Formula; Space group; System; Method; Remark; Net spin moment of the cell [μB]; Largest spin moment on one atom [μB]
monoclinic BaRuO4; P21/c; point defect S(O) (site 4 of 4), 1/16 substitution; r2SCAN+rVV10; -; 8; 0.928
trigonal LiTlZnSe2; P3m1; point defect Sb(Se) (next to 1 Li and 3 Zn), 1/12 substitution; DD-r2SCANH; doubtful; 0.500; 0.183
orthorhombic Mn2HfWO8; Cmmm; point defect N(O) (next to 2 Mn and 1 W), 1/16 substitution; B3LYP; "not the ground state; doubtful: the moment doesn't fit the electron count, so bands are partly filled on this k-mesh"; 14.5; 3.677
trigonal Ba3HfTi2O9; P-3m1; vanadium atom occupying a Ti lattice site, 1/4 substitution; HSE06 hybrid DFT; -; 1; 0.862